[HSE06] interstitial N in a stack of monoclinic HfO2(001) between TiN(111) electrodes, 1.4 Å from the electrode's outer plane at interface 1, 6.3×10¹³ per cm² (remark: one site in one model; only its sign was checked against measurements): electron Schottky barrier shift (positive if the effective work function rises) = -0.04 eV